Calculated properties

Within r2SCAN, stishovite (SiO2) (P42/mnm) is found to have an energy relative to the Ama2 structure of 132.7 meV/atom.